crystal	symmetry	theory	remark	result
Ge7SSe5Te	R3m	PBEsol	-	elastic stiffness constant C13 29.89 GPa; elastic stiffness constant C33 56.41 GPa; elastic stiffness constant C44 40.57 GPa; Poisson's ratio (Hill) 0.225; longitudinal acoustic velocity (polycrystalline average) 4.024 km s⁻¹; transverse acoustic velocity v_T in polycrystalline form 2.397 km s⁻¹
CoPtNi2	P4/mmm	HSE06	doubtful: it relaxed to a cell whose proportions differ from the given one's by over 8%	elastic stiffness constant C13 102.2 GPa; elastic stiffness constant C33 227.1 GPa; elastic stiffness constant C44 94.76 GPa; maximum atom-resolved spin moment 2.538 μ_B; Poisson's ratio (Hill) 0.301; longitudinal acoustic velocity (polycrystalline average) 4.711 km s⁻¹
AgGa	P-6m2	PBEsol	-	elastic stiffness constant C13 70.88 GPa; elastic stiffness constant C33 164.9 GPa; elastic stiffness constant C44 21.97 GPa; Poisson's ratio (Hill) 0.378; longitudinal acoustic velocity (polycrystalline average) 3.798 km s⁻¹; transverse acoustic velocity v_T in polycrystalline form 1.681 km s⁻¹
CoNi5	P-62m	PBEsol	-	elastic stiffness constant C13 140.1 GPa; elastic stiffness constant C33 420.6 GPa; elastic stiffness constant C44 71.37 GPa; maximum atom-resolved spin moment 1.827 μ_B; Poisson's ratio (Hill) 0.319; longitudinal acoustic velocity (polycrystalline average) 6.195 km s⁻¹
RbBaP	P63/mmc	PBEsol	-	elastic stiffness constant C13 15.66 GPa; elastic stiffness constant C33 45.95 GPa; elastic stiffness constant C44 25.72 GPa; Poisson's ratio (Hill) 0.234; longitudinal acoustic velocity (polycrystalline average) 3.557 km s⁻¹; transverse acoustic velocity v_T in polycrystalline form 2.096 km s⁻¹
WZn2Ga	P4/mmm	vdW-DF2	-	elastic stiffness constant C13 88.86 GPa; elastic stiffness constant C33 114.9 GPa; elastic stiffness constant C44 48.93 GPa; Poisson's ratio (Hill) 0.364
B3Al4P3As4	R3m	PBEsol	-	elastic stiffness constant C13 47.89 GPa; elastic stiffness constant C33 232.8 GPa; elastic stiffness constant C44 46.74 GPa; Poisson's ratio (Hill) 0.248; Vickers hardness (empirical model) 8.567 GPa; longitudinal acoustic velocity (polycrystalline average) 6.902 km s⁻¹
HfTiAl2	P4/mmm	PBEsol	-	elastic stiffness constant C13 88.85 GPa; elastic stiffness constant C33 171.6 GPa; elastic stiffness constant C44 112.0 GPa; Poisson's ratio (Hill) 0.258; longitudinal acoustic velocity (polycrystalline average) 5.532 km s⁻¹; transverse acoustic velocity v_T in polycrystalline form 3.159 km s⁻¹